Computed values

Crystal, Symmetry, System, lab value, Method, Remark, Result
Ga3Al3P4As2, Pmm2, -, -, r2SCAN, -, mean electron mass 0.35 m_e
PbZnS2, P-4m2, -, -, PET-OMat-S (machine-learned potential), without LO-TO splitting, top optical phonon 267 cm-1
PbCaTi2O6, I-42m, -, -, r2SCAN, doubtful, mean electron mass 0.88 m_e
ordered Ge0.2Si0.8C, I-4, uniaxially strained by -1% along [110], -, GFN1-xTB (tight binding), -, "hole mass (harmonic mean over directions) 0.702 m_e; energy relative to the unstrained cell 1.053 meV/atom; uniaxial stress, positive in tension -2.942 GPa"
moncheite (PtTe2), -, under biaxial strain of -1% in the (10-10) plane, -, PBE, -, lowest optical phonon at the zone centre (negative if imaginary) 99.23 cm⁻¹
Na2NiO2, I4/mmm, -, -, MACE-MPA-0 (machine-learned potential), not the ground state, elastic constant C44 18.68 GPa; Poisson's ratio (Hill average) 0.252; longitudinal speed of sound in a polycrystal 4.870 km/s; transverse speed of sound in a polycrystal 2.804 km/s; elastic Debye temperature 378.9 K
TaVO5, P21/m, -, -, r2SCAN, -, mean electron mass 2.82 m_e
K3B2Nb3O12, P31m, -, -, PBE0@PBE, -, calculated band gap 5.00 eV
ordered Sc0.5Ga0.5N, P3m1, keeping the InGaN2 lattice, -, HSE06, -, calculated band gap 2.95 eV
Heusler MnNi2Sn, -, "+2% [110] uniaxial strain, lateral dimensions fixed", -, PBEsol, -, mean distance to the nearest neighbour 2.578 Å; shortest distance from Mn to its first shell of neighbours 2.574 Å; longest distance from Mn to its first shell of neighbours 2.624 Å
ordered In0.2Ga0.4Al0.4P, Cm, keeping the InGa2Al2As5 lattice, -, PBE, -, hole mass (harmonic mean over directions) 0.184 m_e
ordered InTe0.25Se0.25S0.5, P3m1, -, -, rSCAN, doubtful: it includes the strain energy of another functional's geometry, energy of formation -0.60 eV/atom
SnC3Si, R3m, at 4 GPa, -, LDA, -, change in volume -2.020 %
LaPIn2O6, P-3m1, -, -, MACE-MPA-0+D3(BJ) (machine-learned potential), -, volume 14.4 Å³/atom
ordered Mg0.5Zn0.5Te, R3m, -, -, SevenNet-l3i5 (machine-learned potential), -, lowest optical phonon at the zone centre (negative if imaginary) 39.25 cm⁻¹
Ga5AlP6, P3m1, -, -, PBEsol, -, calculated smallest direct gap 1.372 eV
TaVCrC, P-3m1, at 6 GPa, -, LDA, -, lattice constant a 2.919 Å; lattice constant c 12.46 Å; density 10.69 g/cm³; mean distance to the nearest neighbour 2.177 Å; shortest distance from Ta to its first shell of neighbours 2.144 Å; longest distance from Ta to its first shell of neighbours 2.144 Å
face-centered cubic Nb, -, -, -, CHGNet 0.3.0 (machine-learned potential), doubtful: the cell is unstable against strain in DFT, elastic constant C11 135.6 GPa; elastic constant C12 149.1 GPa; elastic constant C44 27.89 GPa
Fe2PtNi, P2/m, "(001) plane strained biaxially by +1.5%, remaining dimensions unchanged", -, RPBE, -, net moment 1.68 μB/atom
WS2, -, "atomically thin sheet, under an in-plane biaxial strain of +3%", -, LDA, without LO-TO splitting, top optical phonon 428 cm-1
TiSn3S8, R-3m, -, -, HSE06, -, calculated band gap 1.29 eV
Pt3In5Al, P3m1, uniaxially strained by -1% along [0001], -, PBEsol, -, lattice constant a 4.431 Å; lattice constant c 11.02 Å; density 10.51 g/cm³; mean distance to the nearest neighbour 2.688 Å; shortest distance from Al to its first shell of neighbours 2.613 Å; longest distance from Al to its first shell of neighbours 2.694 Å
In6GaSb7, R3m, under biaxial strain of +1.6% in the (0001) plane, -, r2SCAN, doubtful, density of states within about 0.4 eV of the Fermi level 0.039 states/eV per atom
ordered In0.5Ga0.5As, Cm, uniaxially strained by +2.4% along [010], "In0.5Ga0.5As (alloy, F-43m): band gap 0.72 eV (polycrystal, 300 K, direct, n = 5e16 to 2.5e18 cm-3, photoconductivity)", r2SCAN, -, calculated smallest direct gap 0.304 eV